Computed values

crystal  symmetry  case  functional  V/N [Å³ per atom]
ordered LaCuZn2Si0.5Ge0.5  Pmm2, orthorhombic  1/1 SL  r²SCAN  18.4
HfTiC  R-3m  2 + 2 superlattice  r²SCAN  15.0